Simulation summary

TS2 (aqueous Si–N cleavage by OH⁻, SiF₃-NHBH₂ cluster model of SiBN), 3 further explicit waters, etchant at 1 mol/L, associative path; at this point: Si-N breaks and 2 H transfers by B3LYP-D4/C-PCM → interatomic distance r(Si-N) for the bond to the departing group 1.983 angstrom, magnitude of the imaginary vibrational frequency 739 cm-1
first transition state (TS1) for breaking the Si-N bond of the Si3N4 model cluster Si(NHSiH₃)₂(NH₂)-NH₂ with H₂F₃⁻(aq), 3 further explicit waters, etchant at 1 mol/L, associative path; at this point: Si-F forms by B3LYP-D4/C-PCM → interatomic distance r(Si-N) for the bond to the departing group 1.843 angstrom, magnitude of the imaginary vibrational frequency 83 cm-1, length of the forming Si–F bond 2.435 angstrom, bond angle between the attacking and departing groups 75 °
the first transition state in the aqueous cleavage of the Si-N bond of SiF3-NHSi(OH)3 (a cluster model of silicon nitride) by water, 3 further explicit waters, in pure water, associative path; at this point: Si-O forms by B3LYP-D4/C-PCM → interatomic distance r(Si-N) for the bond to the departing group 1.666 angstrom, magnitude of the imaginary vibrational frequency 40 cm-1, length of the forming Si–O bond 3.236 angstrom, bond angle between the attacking and departing groups 66 °
the third transition state in the aqueous cleavage of the Si-N bond of Si(NH2)2(OH)-NHSiH3 (a cluster model of silicon nitride) by HF2⁻, 4 further explicit waters, etchant at 1 mol/L, associative path; at this point: H transfer by B3LYP-D4/C-PCM → interatomic distance r(Si-N) for the bond to the departing group 1.977 angstrom, magnitude of the imaginary vibrational frequency 526 cm-1
the intermediate in the aqueous cleavage of the Si-N bond of Si(OH)3-NH2 (a cluster model of silicon nitride) by HF, 6 further explicit waters, etchant at 1 mol/L, associative path; at this point: adduct by B3LYP-D4/C-PCM → interatomic distance r(Si-N) for the bond to the departing group 1.963 angstrom, silicon–fluorine distance in the new bond 1.708 angstrom, angle subtended at the central atom by the added group and the leaving group 179 °
fifth intermediate in the aqueous cleavage of the Si-N bond of Si(NH2)2(OH)-NH2 (a cluster model of silicon nitride) by HF with H3PO4, 3 further explicit waters, etchant at 1 mol/L, its parts already together, associative path; at this point: adduct by B3LYP-D4/C-PCM → interatomic distance r(Si-N) for the bond to the departing group 1.944 angstrom, silicon–fluorine distance in the new bond 1.683 angstrom, angle subtended at the central atom by the added group and the leaving group 87 °
third transition state in the aqueous cleavage of the Si-N bond of Si(OSiH3)2(NH2)-NHSiH3 (a cluster model of silicon oxynitride) by HF2⁻ with NH4⁺, 3 further explicit waters, etchant at 1 mol/L, its parts already together, associative path; at this point: H transfer by B3LYP-D4/C-PCM → interatomic distance r(Si-N) for the bond to the departing group 1.861 angstrom, magnitude of the imaginary vibrational frequency 1033 cm-1
IM3 in the aqueous-phase reaction of HF₂⁻ with the Si-N bond of SiF₃-NHSi(CH₃)₃ (SiCN cluster model), 3 further explicit waters, etchant at 1 mol/L, associative path; at this point: adduct by B3LYP-D4/C-PCM → interatomic distance r(Si-N) for the bond to the departing group 1.953 angstrom, silicon–oxygen distance in the new bond 1.845 angstrom, angle subtended at the central atom by the added group and the leaving group 89 °
the transition state of the gas-phase ligand exchange Rh(Me-amd)(CO)2 + Si2H6 → RhH(CO)2 + CH3NC(CH3)N(CH3)SiH2SiH3, singlet path; Me-amd: N,N'-dimethylacetamidinate by ωB97X-D3(BJ) → length of the forming Si–N bond 2.47 angstrom, Mayer bond order (MBO) of the Si–N bond being formed 0.17
the fourth transition state in the aqueous cleavage of the Si-N bond of Si(OSiH3)2(NH2)-NHSiH3 (a cluster model of silicon oxynitride) by water (helped by NH3), 3 further explicit waters, etchant at 1 mol/L, associative path; at this point: H transfer by B3LYP-D4/C-PCM → interatomic distance r(Si-N) for the bond to the departing group 1.900 angstrom, magnitude of the imaginary vibrational frequency 1116 cm-1
second intermediate species in hydrolytic Si–N bond scission aided by NH₃ in Si(NH₂)(OH)₂-N(SiH₃)₂ (a molecular model of silicon nitride) in aqueous medium, 3 further explicit waters, etchant at 1 mol/L, associative path; at this point: adduct by B3LYP-D4/C-PCM → interatomic distance r(Si-N) for the bond to the departing group 1.768 angstrom
first transition state in the aqueous cleavage of the Si-N bond of Si(CH3)2(NH2)-NHSiH3 (a cluster model of SiCN) by F⁻ with NH4⁺, 3 further explicit waters, etchant at 1 mol/L, its parts already together, associative path; at this point: Si-F forms and H transfer by B3LYP-D4/C-PCM → interatomic distance r(Si-N) for the bond to the departing group 1.955 angstrom, magnitude of the imaginary vibrational frequency 1083 cm-1, length of the forming Si–F bond 1.910 angstrom, bond angle between the attacking and departing groups 173 °
third transition state in the aqueous cleavage of the Si-N bond of Si(NH2)(OH)2-N(SiH3)2 (a cluster model of silicon nitride) by HF with HCl, 3 further explicit waters, etchant at 1 mol/L, its parts already together, associative path; at this point: Si-N breaks by B3LYP-D4/C-PCM → interatomic distance r(Si-N) for the bond to the departing group 2.456 angstrom, magnitude of the imaginary vibrational frequency 165 cm-1
reactant complex of the gas-phase ligand exchange Mo(N(CH3)2)4 + SiH2I2 → Mo(N(CH3)2)3I + SiH2IN(CH3)2, multiplicity = 1 by ωB97X-V → d(Si–N) for the bond formed by the reaction 1.83 angstrom, Mayer bond order of the Si–N bond formed in the reaction 0.83
SiCN model cluster SiF₃-NHCH₃ at the second transition state of its silicon–nitrogen bond scission by HF in aqueous medium, 3 further explicit waters, etchant at 1 mol/L, associative path; at this point: 2 H transfers by B3LYP-D4/C-PCM → interatomic distance r(Si-N) for the bond to the departing group 1.740 angstrom, magnitude of the imaginary vibrational frequency 464 cm-1
wet-etch intermediate for aqueous cleavage of the Si-N bond in Si(OH)₃-NHSiH₃, a cluster representing silicon nitride, by HF, 2 further explicit waters, etchant at 1 mol/L, associative path; at this point: adduct by B3LYP-D4/C-PCM → interatomic distance r(Si-N) for the bond to the departing group 1.960 angstrom, silicon–fluorine distance in the new bond 1.710 angstrom, angle subtended at the central atom by the added group and the leaving group 179 °
the first transition state in the aqueous cleavage of the Si-N bond of Si(NH2)(OH)2-NHSiH3 (a cluster model of silicon nitride) by H2PO4⁻, 3 further explicit waters, etchant at 1 mol/L, associative path; at this point: Si-O forms by B3LYP-D4/C-PCM → interatomic distance r(Si-N) for the bond to the departing group 1.700 angstrom, magnitude of the imaginary vibrational frequency 100 cm-1, length of the forming Si–O bond 2.400 angstrom, bond angle between the attacking and departing groups 77 °
second transition state of the Si-N bond-breaking wet-etch reaction of SiF₃-NHSiH₃ (SiN_x cluster model) with aqueous NH₂O⁻, 3 further explicit waters, etchant at 1 mol/L, associative path; at this point: Si-O forms by B3LYP-D4/C-PCM → interatomic distance r(Si-N) for the bond to the departing group 1.732 angstrom, magnitude of the imaginary vibrational frequency 219 cm-1, length of the forming Si–O bond 2.184 angstrom, bond angle between the attacking and departing groups 154 °
INT2 on the aqueous-phase pathway for Si–N bond breaking by HF in the Si(NH₂)₂(OH)-NHSiH₃ cluster model of silicon nitride, no further explicit waters, etchant at 1 mol/L, associative path; at this point: adduct by B3LYP-D4/C-PCM → interatomic distance r(Si-N) for the bond to the departing group 2.049 angstrom, silicon–fluorine distance in the new bond 1.666 angstrom, angle subtended at the central atom by the added group and the leaving group 85 °
intermediate state in Si-N bond cleavage by HF(aq) in SiCN modeled as the cluster Si(OH)₃-N(CH₃)SiH₃, 3 further explicit waters, etchant at 1 mol/L, associative path; at this point: adduct by B3LYP-D4/C-PCM → interatomic distance r(Si-N) for the bond to the departing group 1.970 angstrom, silicon–fluorine distance in the new bond 1.711 angstrom, angle subtended at the central atom by the added group and the leaving group 178 °
second transition state in the aqueous cleavage of the Si-N bond of Si(CH3)3-NHSiH3 (a cluster model of SiCN) by two HF, 3 further explicit waters, etchant at 1 mol/L, its parts already together, associative path; at this point: Si-N breaks by B3LYP-D4/C-PCM → interatomic distance r(Si-N) for the bond to the departing group 2.417 angstrom, magnitude of the imaginary vibrational frequency 65 cm-1
TS3, H₃PO₄-assisted Si-N hydrolysis of SiF₃-NHSi(CH₃)₃ (SiCN cluster), aq., 3 further explicit waters, etchant at 1 mol/L, associative path; at this point: Si-O forms by B3LYP-D4/C-PCM → interatomic distance r(Si-N) for the bond to the departing group 1.890 angstrom, magnitude of the imaginary vibrational frequency 74 cm-1, length of the forming Si–O bond 2.999 angstrom, bond angle between the attacking and departing groups 68 °
the first transition state in the aqueous cleavage of the Si-N bond of Si(NHSiH3)(NH2)2-NH2 (a cluster model of silicon nitride) by HF with H3PO4, 3 further explicit waters, etchant at 1 mol/L, its parts already together, associative path; at this point: Si-O forms by B3LYP-D4/C-PCM → interatomic distance r(Si-N) for the bond to the departing group 1.820 angstrom, magnitude of the imaginary vibrational frequency 103 cm-1, length of the forming Si–O bond 2.406 angstrom, bond angle between the attacking and departing groups 74 °
transition state of the gas-phase ligand exchange Ti(N(CH3)2)2Cl2 + Si2H6 → TiH(N(CH3)2)Cl2 + CH3N(CH3)SiH2SiH3, via the spin-singlet route by ωB97X-D3(BJ) → length of the forming Si–N bond 2.16 angstrom, Mayer bond order (MBO) of the Si–N bond being formed 0.40
wet-etch intermediate for aqueous cleavage of the Si-N bond in Si(OH)₃-NHSiH₃, a cluster representing silicon nitride, by OH⁻, no further explicit waters, etchant at 1 mol/L, associative path; at this point: adduct by B3LYP-D4/C-PCM → interatomic distance r(Si-N) for the bond to the departing group 1.749 angstrom
gas-phase conversion of SiF₄ to SiF₃N(CH₃)₂ via protonolysis by HN(CH₃)₂ with release of HF by ωB97X-D3(BJ) → distance between the newly bonded Si and N atoms in the first product 1.67 angstrom, Mayer bond order of the new Si-N bond in the first product 1.26, Hirshfeld charge of Si in the first product 0.60 e, newly formed H–F bond distance in product 2 0.93 angstrom, Mayer bond order (MBO) of the newly formed H–F bond in the second product 0.97
first intermediate in the aqueous hydrolysis of the Si-N bond of SiF₃-NHSiH₃ (a cluster model of silicon nitride), 1 further explicit water, in pure water, associative path; at this point: adduct by B3LYP-D4/C-PCM → interatomic distance r(Si-N) for the bond to the departing group 1.700 angstrom, silicon–oxygen distance in the new bond 1.925 angstrom, angle subtended at the central atom by the added group and the leaving group 88 °
TS3 of the aqueous Si(NH₂)₂(OH)-NHSiH₃ + H₃PO₄ reaction (Si–N cleavage, cluster model of SiN_x), no further explicit waters, etchant at 1 mol/L, associative path; at this point: H transfer by B3LYP-D4/C-PCM → interatomic distance r(Si-N) for the bond to the departing group 1.815 angstrom, magnitude of the imaginary vibrational frequency 919 cm-1
first intermediate in the aqueous cleavage of the Si-N bond of Si(OSiH3)(NH2)2-NHSiH3 (a cluster model of silicon oxynitride) by HF with H3PO4, 3 further explicit waters, etchant at 1 mol/L, its parts already together, associative path; at this point: adduct by B3LYP-D4/C-PCM → interatomic distance r(Si-N) for the bond to the departing group 1.754 angstrom, silicon–fluorine distance in the new bond 1.719 angstrom, angle subtended at the central atom by the added group and the leaving group 90 °
gas-phase protolysis SiH(N(CH3)2)(NH2)2 + NH3 → Si(N(CH3)2)(NH2)3 + H2 by ωB97X-D3(BJ) → distance between the newly bonded Si and N atoms in the first product 1.72 angstrom, Mayer bond order of the new Si-N bond in the first product 1.22, Hirshfeld charge of Si in the first product 0.47 e, length of the hydrogen–hydrogen bond formed in the second reaction product 0.76 angstrom, order of the new H–H bond in the second reaction product from Mayer analysis 1.00
the fourth transition state in the aqueous cleavage of the Si-N bond of Si(NH2)(OH)2-NH2 (a cluster model of silicon nitride) by OH⁻, 3 further explicit waters, etchant at 1 mol/L, associative path; at this point: Si-N breaks by B3LYP-D4/C-PCM → interatomic distance r(Si-N) for the bond to the departing group 2.365 angstrom, magnitude of the imaginary vibrational frequency 152 cm-1
the third transition state in the aqueous cleavage of the Si-N bond of Si(NH2)2(OH)-NHSiH3 (a cluster model of silicon nitride) by NH2OH (by its O), 3 further explicit waters, etchant at 1 mol/L, associative path; at this point: H transfer by B3LYP-D4/C-PCM → interatomic distance r(Si-N) for the bond to the departing group 1.912 angstrom, magnitude of the imaginary vibrational frequency 857 cm-1